Task: estimate the PBEsol result for a neutral As monovacancy (V_As) (site 2 of 5) in monoclinic As5 Ga4 In2 P1 [Cm] (calculated in a cell of 36 atoms) (remark: doubtful).
Answer: total spin moment per cell 0.189 μB and highest spin magnetic moment among all atomic sites 0.017 μB

Task: estimate the EAM (force field) result for Au4Al3 [I4/mmm] (remark: doubtful: it relaxed to a cell whose proportions differ from the given one's by over 8%).
Answer: average volume per atom 17.5 Å³ per atom